Simulation summary

[DFT (PBEsol)] lithium palladium germanide Li₄Pd₄Ge (space group I4/mmm): lowest zone-center optical phonon frequency (negative if imaginary) = 92.04 cm^-1
[DFT (r2SCAN)] LaY₂C₃O₉F₃ (space group Amm2) (remark: doubtful): electron effective mass = 8.22 m_e
[DFT (r2SCAN)] La4Ru4SiGe3 (space group I4mm): formation energy = -0.77 eV/atom
[HISS] lanthanum zinc silicide LaZnSi (space group P6₃/mmc): lowest zone-center optical phonon frequency (negative if imaginary) = 108.8 cm^-1
[hybrid DFT (HSE06)] Cs2NaNbSe4 (space group I-42m): theoretical direct band gap = 2.646 eV, harmonic mean of the directional hole effective masses = 1.331 m_e
[SOGGA] SnTaAsO₆ (space group P312): lowest zone-center optical phonon frequency (negative if imaginary) = -85.59 cm^-1
[DFT (PBEsol)] CdHg₄S₂Se₃ (space group R3m): theoretical band gap = 0.00 eV
[BEEF-vdW] cobalt zinc tin oxide CoZnSn₂O₆ (space group R3): mean density of states in a window of roughly ±0.2 eV centred on EF = 0.203 states/eV per atom, near-EF spin polarization = -98.94 %, highest spin magnetic moment among all atomic sites = 2.617 μB
[hybrid DFT (HSE06)] cesium rubidium gold fluoride CsRbAuF₆ (space group Cm), (010) plane strained biaxially by +3%, remaining dimensions unchanged: theoretical band gap = 0.00 eV
[DFT (r2SCAN)] Sc₂RuNi intermetallic (space group Fm3̄m): C44 = 61.45 GPa, Poisson's ratio (Hill) = 0.305, polycrystalline longitudinal sound velocity = 5.808 km s⁻¹, vt (polycrystal) = 3.079 km s⁻¹, θD from elastic constants = 406.7 K
[hybrid DFT (HSE06)] magnesium polonide (space group F4̄3m): formation energy = -0.79 eV/atom
[DFT (r2SCAN)] CaLaCuGa intermetallic (space group F4̄3m): e-ph coupling constant = 0.691, electron mean free path λ (300 K) = 3.583 nm
[SCAN+rVV10] Rh₆GaSn intermetallic (space group Cmmm): mean density of states in a window of roughly ±0.4 eV centred on EF = 0.925 states/eV per atom
[WC] indium orthoarsenate (space group Cmcm): formation energy = -1.27 eV/atom; vs experimental value: InAsO4 (phase not stated): formation enthalpy = -233.8 kcal/mol (298 K)
[OFR2] CoIrPt8 (space group P4/m): average volume per atom = 14.7 Å³/atom
[r²SCAN+D3(BJ)-ATM] Ca₂Ti₂SnSiO₁₀ (space group C2): electron effective mass = 1.17 m_e
[PBEsol+SOC] AgCdSn intermetallic (space group I4mm) (remark: doubtful): ⟨vF⟩ = 10.59 10⁵ m/s
[r²SCAN+D3(BJ)] vanadium(IV) telluride (space group P6₃mc): lowest zone-center optical phonon frequency (negative if imaginary) = -87.99 cm^-1
[PET-OMAD-S (machine-learned potential)] SrBa2Br5Cl (space group Cm): average volume per atom = 34.5 Å³/atom
[PBEsol+DMFT] molybdenum chromium boride MoCrB₂ (space group Amm2): maximum PM-phase persistent d-shell moment = 0.304 μB, maximum instantaneous local moment of a d shell = 1.909 μB, quasiparticle mass renormalization = 1.241
[PET-OMat-S (machine-learned potential)] TiMoCu intermetallic (space group P4/nmm): C44 = 74.07 GPa, Poisson's ratio (Hill) = 0.302, polycrystalline longitudinal sound velocity = 5.843 km s⁻¹, vt (polycrystal) = 3.114 km s⁻¹, θD from elastic constants = 423.2 K
[DFT (PBEsol)] CaHe₂TiF₆ (space group Fm3̄m) (remark: doubtful): electron effective mass = 4.24 m_e
[PET-MAD-S 1.6 (machine-learned potential)] Ga₈PAs₃Sb₄ (space group R3m): average volume per atom = 25.5 Å³/atom
[BEEF-vdW] BaTiMnAs2O (space group Pmmm): net magnetic moment μ = 0.53 μB per atom